Computed values

With PBE+D3(BJ), we obtain for zinc-blende GaP a computed direct band gap of 1.723 eV. Experimentally, it has a smallest direct gap of 2.76 eV (300 K).